- dissociative electron attachment to gas-phase GaCl<sub>2</sub>(NH<sub>2</sub>) yielding Cl⁻ and GaCl(NH<sub>2</sub>): ωB97M-V//ωB97X-D3(BJ) (remark: not checked against measurements) thermodynamic energy threshold E<sub>thr</sub> at 0 K 0.76 eV
- amorphous In-Ga oxide (In:Ga = 3:1), O atom (bonded to 1 In and 2 Ga; 2.76 Å from the defect) at interstitial H (charge -1; as a hydroxyl; nearest metals Ga at 2.5 Å, Ga at 2.5 Å, In at 2.5 Å, In at 2.6 Å and In at 2.7 Å): HSE06 on r2SCAN geometries (remark: such values missed their lab check; a learned potential made the glass; metals trap two of the electrons, and in HSE06 such forms are almost never as stable as charge +1) ¹⁷O quadrupolar coupling constant C_Q 5.94 MHz
- Al(CH<sub>3</sub>)F(ads) → Al(CH<sub>3</sub>)(ads) + F(ads) on Al-terminated RuAl(100): RPBE//rev-vdW-DF2 (remark: this method puts whole depositions too far uphill) ΔE<sub>rxn</sub> (species adsorbed separately) 0.59 eV
- amorphous oxide of Ga and Zn in the atomic ratio 1:1, O atom (bonded to 2 Ga and 1 Zn; 3.30 Å from the defect) at an O vacancy holding two H (charge 0; as two H on metals; the missing O was bonded to 2 Ga and 1 Zn; nearest metals Ga at 1.8 Å, Zn at 1.9 Å, Ga at 2.2 Å, Zn at 3.2 Å and Ga at 3.2 Å): r²SCAN (remark: not checked against measurements; a learned potential made the glass; with the core hole its sign may differ) initial-state chemical shift of the O 1s binding energy from its mean in the defect-free film -0.74 eV, O 1s binding energy shift in the initial-state approximation, relative to the same atom without the defect -0.47 eV